Formula; Space group; lab value; Theory; Remark; θD from the mean sound velocity [K]
orthorhombic Ba2Ir2AgRhB4; #21; -; DFT (PBEsol); -; 316.5
orthorhombic Fr2Cu2TiTe4; #21; -; DFT (PBEsol); -; 165.8
rhombohedral BaHfBi2; #166; -; DFT (PBEsol); -; 167.4
Mg2Zn5STe6; R3m; -; DFT (PBEsol); -; 209.9
trigonal KYTe2; #164; -; DFT (PBEsol); -; 197.1
rhombohedral CaHfSb2; #160; -; DFT (PBEsol); -; 217.0
orthorhombic Mg3CdO4; #47; -; DFT (PBEsol); -; 651.2
tetragonal RbNiSe2; #119; -; DFT (PBEsol); -; 237.3
tetragonal SrLa2; #139; -; DFT (PBEsol); -; 154.6
orthorhombic Nb4Au; #69; -; DFT (PBEsol); -; 273.8
MnCd3Se4; P-42m; -; DFT (PBEsol); -; 184.8
CoNiZn2; P4/mmm; -; HSE06 hybrid DFT; -; 447.3
tetragonal YScO2S; #99; -; DFT (PBEsol); -; 395.8
trigonal NiIr2; #164; -; r2SCAN meta-GGA; -; 433.8
tetragonal HfZr2Cu; #123; -; HSE06 hybrid DFT; -; 305.9
tetragonal Mg2Ge; #129; Mg2Ge (Fm-3m): Debye temperature = 363 K (300 K); PET-OMAD-S (machine-learned potential); -; 364.0
TaRh; P4/mmm; -; HSE12; -; 327.8
tetragonal Mg5STe4; #119; -; PBEsol+D3(BJ); -; 189.7
Ga4AlP4As; Imm2; -; GFN1-xTB (tight binding); -; 369.8
tetragonal In2PSb; #122; -; DFT (PBEsol); -; 234.3
SrCa2Zn; P4/mmm; -; HSE06 hybrid DFT; -; 209.9
monoclinic Ca2La2CuAgP4; #8; -; DFT (PBEsol); -; 281.3
cubic NbIrCoAl; #216; -; DFT (PBEsol); -; 379.6
orthorhombic Li2H4O2BrI; #25; -; DFT-LDA; -; 289.5
Zn4SeSPo2; I-4; -; DFT (PBEsol); -; 218.9
orthorhombic InGaAl3As5; #44; -; PET-MAD-S 1.6 (machine-learned potential); -; 329.6
tetragonal MnAg2AuS4; #121; -; MACE-MPA-0 (machine-learned potential); doubtful: it relaxed to a cell whose proportions differ from the given one's by over 8%; 168.2
ScZr3; P4/mmm; -; DFT (PBEsol); -; 267.8
orthorhombic GaInAsSb; #25; -; PET-OMAD-S (machine-learned potential); -; 228.8
BaSrZn2SiGa; P3m1; -; DFT (PBEsol); -; 250.6
tetragonal WAs; #129; -; DFT (PBEsol); -; 376.1
cubic Ba3MgO4; #221; -; MACE-MPA-0 (machine-learned potential); -; 343.0